Simulation summary

Compound  Symmetry  Case  Method  Result
Ti5Si3C  P63/mcm  (11-22) surface  the study of adsorption in HSE06+D4 (starting from r²SCAN's structures)  E_ads(Cl) from HSE06+D4 -2.91 eV
Lu1 O6 Sb1 Sn1  No. 149  -  r2SCAN meta-GGA  ρ 7.42 g cm⁻³; decomposition energy ΔEd (compound minus competing phases) 31 meV atom⁻¹; cohesive energy 5.35 eV/atom
ordered AgIn0.5Ga0.5S2  No. 82  -  r2SCAN meta-GGA  theoretical E_gap 1.16 eV
P2 Ti1 W1  No. 44  -  r2SCAN meta-GGA  magnetic moment per atom 0.00 μB/atom